- Ta-doped 2H-WS2 (P63/mmc) with 4.17% of W sites substituted (7.7×10²⁰ cm⁻³), bulk layered structure, periodically repeated neutral impurities, r2SCAN+rVV10 lattice of the pure host, spin-orbit coupling not included: r²SCAN on r²SCAN+rVV10 geometries (remark: not checked against measurements) shift of the valence band edge on doping (aligned at the host's cores) 0.082 eV, spectral weight kept by the valence band edge 96 %, share of the valence band edge on Ta 3.1 %, shift of the conduction band edge on doping (aligned at the host's cores) 0.036 eV, spectral weight kept by the conduction band edge 97 %, share of the conduction band edge on Ta 0.6 %
- SiCl2* → SiCl* + Cl* on Ru(0001) precovered with 15.7 Si/nm², A = 1.02 nm²: harmonic transition-state theory on rev-vdW-DF2 (remark: this method missed its lab check on clean surfaces' barriers; the layer is metastable) log10 of the forward rate constant in s⁻¹ (200 °C) 9.3, log10 of the forward rate constant in s⁻¹ (300 °C) 9.8, log10 of the forward rate constant in s⁻¹ (400 °C) 10.2, log10 of the backward rate constant in s⁻¹ (300 °C, per site at unit coverages) 8.6, log10 of the reaction probability per collision from the gas (300 °C) 0.0
- H-passivated 4H-SiC(0001) with one H atom per top-layer Si, reaction Si-H* + Hf(NMe2)4 → Si-NMe2* + HfH(NMe2)3 (Hf(NMe2)4 = tetrakis(dimethylamido)hafnium), supercell area of 0.98 nm²: HSE06-D3(BJ)//r²SCAN+rVV10 (remark: not checked against measurements; on the hexagonally stacked one of this polytype's two terraces; the gaseous product is hardly bound there) reaction energy (from the separated reactants to the adsorbed products) 0.87 eV
- non-crystalline InGaZnO4, reaction Zn-O + H2O → Zn-OH + H-O of one molecule with one Zn-O bond, one typical scissile bond of 1.98 Å, first coordination shell of the attacked Zn: 4 O, of the leaving O: 3 Zn, 1 In at 86°, 109° and 114° from the bond: PBE0-D3(BJ) on r²SCAN+rVV10 geometries (remark: a learned potential made the glass) calculated gap of the cell at Γ (before the molecule comes) 3.24 eV
- amorphous Ta2O5 with 4.7 OH per nm², bis(dimethylamino)dimethylsilane adsorbed, 1.27 nm² cell: transition-state theory on rev-vdW-DF2//r²SCAN+rVV10 (remark: not checked against measurements; one patch of a glass that a learned potential made; the slab has a lower form) Arrhenius activation energy of molecular desorption (250 °C) 1.18 eV, log10 of the rate constant of molecular desorption in s⁻¹ (150 °C) 6.3, log10 of the rate constant of molecular desorption in s⁻¹ (250 °C) 9.0, log10 of the rate constant of molecular desorption in s⁻¹ (350 °C) 10.8, log10 of the rate constant of molecular desorption in s⁻¹ (450 °C) 12.1
- amorphous In-Ga-Zn oxide (In:Ga:Zn = 2:1:2), Zn atom (neighbours O at 1.91, 1.96, 2.11 and 2.13 Å; H at 1.68 Å; nearest metal Ga at 2.89 Å; 1.68 Å from the defect) at interstitial H (charge 0; as H on metal; nearest metals Zn at 1.7 Å, Ga at 2.0 Å, In at 2.9 Å, In at 3.0 Å and Ga at 3.2 Å): r2SCAN meta-GGA (remark: a learned potential made the glass; the structure isn't a minimum in HSE06; this form is never the stable one in HSE06) net s spin on the atom (in its PAW sphere) -0.002 electrons, net p spin on the atom (in its PAW sphere) 0.010 electrons, net d spin on the atom (in its PAW sphere) 0.081 electrons
- free pair of neutral iron and molybdenum atoms, lowest state found, impact parameter b = 0, vs. Ecm: scalar-relativistic PBE0 (remark: not checked against measurements) distance of closest approach (at 1000 eV) 0.596 Å, distance of closest approach (at 3000 eV) 0.4158 Å
- the gas-phase dissociative electron attachment e⁻ + Co(allyl) → Co + allyl⁻: PBE0-D3(BJ)//ωB97X-D3(BJ) (remark: not checked against measurements) thermochemical threshold energy at 0 K 1.33 eV